First-principles data

| Formula | Case | Functional | Remark | Quadrupole coupling C_Q of ¹¹⁵In [MHz] | Field-gradient asymmetry η |
|---|---|---|---|---|---|
| amorphous In-Zn-O with In:Zn = 2:1 | In atom (with a share of the trapped electrons; neighbours O at 2.11, 2.17, 2.20, 2.27 and 2.34 Å; nearest metal In at 2.87 Å; 2.09 Å from the defect) at an O vacancy (charge 0; the missing O was bonded to 3 In; nearest metals In at 1.7 Å, In at 2.1 Å, In at 3.4 Å, In at 3.6 Å and In at 3.8 Å) | HSE06 on r2SCAN geometries | such values missed their lab check, which had only other elements; a learned potential made the glass; it may ionize in a larger cell | 160 | 0.24 |
| amorphous InGaZnO_x (In/Ga/Zn molar ratio 3/2/1) | In atom (neighbours O at 2.10, 2.10, 2.15, 2.17 and 2.43 Å; H at 1.87 Å; nearest metal In at 3.12 Å; 1.87 Å from the defect) at an O vacancy holding one H (charge -1; as H on metal; the missing O was bonded to 3 In; nearest metals In at 1.9 Å, In at 2.0 Å, In at 2.4 Å, In at 3.0 Å and Ga at 3.5 Å) | LAK on r2SCAN geometries | such values missed their lab check, which had only other elements; a learned potential made the glass; metals trap two of the electrons, and in HSE06 such forms are almost never as stable as charge +1 | -147 | 0.75 |
| amorphous In-Zn-O with In:Zn = 5:1 | In atom (bonded to 5 O at 2.07 to 2.23 Å), quenched structure 5, no defects | r²SCAN | such values missed their lab check, which had only other elements; a learned potential made the glass | -149 | 0.76 |